Calculated properties

Q: What does r²SCAN on HSE06 geometries give for phosphorus substituting for silicon complexed with an interstitial fluorine atom (P_Si–F_i) in 4H-SiC (P63mc) (4H polytype, charge +1, spin 1/2, on the quasi-cubic site of Si, about C1 symmetry, nucleus: Si with 4 C at 1.83 to 1.88 Å, 1.83 Å from the atom with the most spin) (remark: this charge is never the stable one)?
A: The net spin on the atom (in its Voronoi cell) is 0.009 electrons.

Task: estimate the r²SCAN molecular dynamics result for the recoil ejection of Cu from the surface of initially clean Cu(111) with 4.6 F atoms added per nm² (outward normal recoil of Cu (9 Cu-Cu, 1 Cu-F surface bonds, depth 1.45 Å below the top atom), cell area 0.66 nm², 0 K) (remark: this method missed its lab check on differences between elements' cohesive energies; may be off, as the trajectory didn't conserve energy well; it probably has to squeeze past another atom).
Answer: threshold recoil energy 5.50 eV and ratio of the threshold recoil energy to the frozen-atom removal energy 1.21

Task: estimate the GGA-PBEsol result for wurtzite AlN with Be on 8.33% of the cation sites and Sn on 8.33% of the cation sites (stress-free, one quasi-random Al40Be4Sn4N48 cell, uniform polarization reversal through the layered hexagonal structure) (remark: the same calculation in r2SCAN+rVV10 missed its lab check; real films switch at far lower fields).
Answer: intrinsic coercive field from the path's steepest slope (forward) 24.1 MV/cm and intrinsic coercive field from the path's steepest slope (backward) 25.1 MV/cm

Q: What does HSE06 on r²SCAN geometries give for a Zn atom (neighbours O at 2.00, 2.02 and 2.08 Å; H at 1.62 Å; nearest metal Zn at 2.68 Å; 1.62 Å from the defect) at an O vacancy with one H 3.0 Å away (charge -1; as H on metal; the missing O was bonded to 1 In and 3 Zn; the metals nearest to the vacant site are Zn at 1.4 Å, Zn at 1.5 Å, In at 2.1 Å, Zn at 2.5 Å and Zn at 3.2 Å) in amorphous In-Zn oxide (In:Zn = 1:3) (remark: such values missed their lab check; a learned potential made the glass; it may ionize in a larger cell; metals trap two of the electrons, and in HSE06 such forms are almost never as stable as charge +1)?
A: The quadrupole coupling C_Q of ⁶⁷Zn is 28.7 MHz and the field-gradient asymmetry η is 0.32.

Task: estimate the optB86b-vdW result for a homobilayer of antiparallel GaSe-type AlSe in the AbbA BaaB configuration (atomic planes listed from the bottom, A/B/C for anions and a/b/c for cations) (remark: not checked against measurements).
Answer: valence band maximum relative to the vacuum above -5.765 eV and conduction band minimum relative to the vacuum above -4.119 eV

Task: estimate the HSE06 on r²SCAN geometries result for an O atom (bonded to 1 In, 1 Ga and 2 Zn; to 1 In, 1 Ga and 1 Zn without the defect; 3.52 Å from the defect) at an O vacancy (charge 0; the missing O was bonded to 4 In; nearest metals In at 2.0 Å, In at 2.1 Å, In at 2.2 Å, In at 2.6 Å and Ga at 3.5 Å) in non-crystalline In–Ga–Zn oxide with [In]:[Ga]:[Zn] = 3:1:2 (remark: such values missed their lab check; a learned potential made the glass; includes a lasting rearrangement of the glass).
Answer: quadrupole coupling C_Q of ¹⁷O 2.69 MHz

Task: estimate the HSE06 ΔSCF on r²SCAN+rVV10 geometries result for a Si atom (in H4Si2; bonded to 2 H and Si, and to O of the surface; one of 2 alike) of reacted Si2H6 (split into H4Si2 (on O and Zn) and 2 × H (on Zn)) on adsorbate-free wurtzite-type ZnO(10-10) (θ = 0.75 nm⁻²) (remark: not checked against measurements; other products may be lower).
Answer: core-level Si 2p3/2 binding-energy shift (relative to Si bonded to 3 H and Si in gaseous Si2H6) -0.09 eV

Task: estimate the harmonic transition-state theory on RPBE//rev-vdW-DF2 result for the dissociation of adsorbed CH3CH2O into adsorbed CH3CHO and H on Pt(111).
Answer: log10 of the forward rate constant in s⁻¹ (200 °C) 13.0, log10 of the forward rate constant in s⁻¹ (300 °C) 13.1, log10 of the forward rate constant in s⁻¹ (400 °C) 13.1 and log10 of the backward rate constant in s⁻¹ (300 °C, per site at unit coverages) 9.6

Q: What does r²SCAN give for an O atom (bonded to 1 In and 2 Zn; to 2 In and 2 Zn without the defect; 2.39 Å from the defect) at an O vacancy holding two H (charge +2; as one H on metal and a hydroxyl; the missing O was bonded to 4 In; nearest metals In at 2.2 Å, In at 2.2 Å, In at 2.5 Å, Zn at 3.0 Å and In at 3.1 Å) in non-crystalline In–Ga–Zn oxide with [In]:[Ga]:[Zn] = 2:1:3 (remark: not checked against measurements; a learned potential made the glass; includes a lasting rearrangement of the glass; without the cell's charged background, about 0.2 eV higher per unit of positive charge; with the core hole its sign may differ)?
A: The initial-state O 1s binding-energy shift (relative to its element's mean in the defect-free film) is 0.07 eV and the initial-state O 1s binding-energy shift (relative to the same atom without the defect) is 0.13 eV.

Q: What does r²SCAN give for interstitial Pd in diamond cubic Si (Fd-3m) (neutral) (remark: rough, as an atom is too loosely held to be harmonic)?
A: The on-site force constant of Pd (in any direction) is 3.2 eV/Å².

Q: What does LC-ωPBE-D3(BJ)/SMD//B3LYP-D4 give for the aqueous reaction H2O + [SiF3(OAl(OH)3)]⁻ → SiF3(OH) + [Al(OH)4]⁻ (1 M undissociated species in pure water, implicit solvent only) (remark: checked against only a few measurements)?
A: The Gibbs energy of reaction at 25 °C is 42.9 kJ/mol.

Q: What does PBEsol (partly with r²SCAN force constants) + T-matrix and Boltzmann transport give for cobalt substituting for aluminum (Co_Al) in aluminum nitride (AlN) (defect charge +2, conc. 1E20 cm-3, w/o free-carrier scattering, directional avg.) (remark: the same calculation in r2SCAN missed its lab check on dopants that give free carriers; from a small supercell, whose images affect the defect strongly)?
A: The lattice thermal conductivity at 300 K (with only the defect's mass change) is 200 W/(m K).